Simulation summary

Task: estimate the PBE0 result for MgPb2ZnTe4 in R3m.
Answer: calculated E$_{gap}$ 1.74 eV

Q: What does DFT-LDA give for NaO$_{2}$Cl in No. 15 (under uniaxial strain of -0.5% in the [001] direction)?
A: The calculated smallest direct gap is 2.164 eV.

Task: estimate the CHGNet 0.3.0 (machine-learned potential) result for NbHfSc₂O in P4/mmm, tetragonal (remark: without LO-TO splitting).
Answer: ω$_{max}$(Γ) 269 cm⁻¹

Task: estimate the SevenNet-0 (machine-learned potential) result for PtCaH₄ in Immm, orthorhombic (remark: doubtful: it relaxed to a cell whose proportions differ from the given one's by over 8%).
Answer: mean atomic volume 11.2 A^3/atom

Task: estimate the DFT (r2SCAN) result for Ca$_{3}$MgO$_{4}$ in No. 47.
Answer: E$_{f}$ -3.10 eV/atom

Task: estimate the PET-OMAD-S (machine-learned potential) result for In3Al3P5As in P3m1.
Answer: G$_{VRH}$ 33.04 GPa, VRH Young's modulus 85.81 GPa, elastic constant C$_{11}$ 116.4 GPa, elastic constant C$_{12}$ 53.01 GPa, elastic constant C$_{13}$ 40.18 GPa and elastic constant C$_{33}$ 140.3 GPa

Q: What does hybrid DFT (HSE06) give for TiPtAu in P4/nmm?
A: The lowest zone-center optical phonon frequency (negative if imaginary) is 65.97 cm⁻¹.

Task: estimate the DFT (PBEsol) result for Cs2H2FBr3 in Fmm2 (remark: without LO-TO splitting).
Answer: ω$_{max}$(Γ) 2837 cm⁻¹

Task: estimate the MACE-MPA-0 (machine-learned potential) result for RhCoP in No. 216.
Answer: incompressibility 226 GPa

Q: What does rVV10 give for ordered In$_{1.5}$Al$_{0.5}$S$_{3}$ in No. 8 (shear strain of +3.6% between the [100] and [010] directions) (remark: without LO-TO splitting)?
A: The ω$_{max}$(Γ) is 507 cm⁻¹.

Q: What does r²SCAN+D3(BJ) give for RbK₃SeSO₆ in No. 156?
A: The mean atomic volume is 18.9 A^3/atom.

Q: What does DFT (PBEsol) give for CaRh2TlSn in I4mm (at 5 GPa) (remark: without LO-TO splitting)?
A: The ω$_{max}$(Γ) is 250 cm⁻¹.